Computed values

- IrNPdSr2 (space group P4/mmm): r2SCAN width of hyperbolic range 0.00 eV, mean interband ε2 from 800 to 2500 nm 20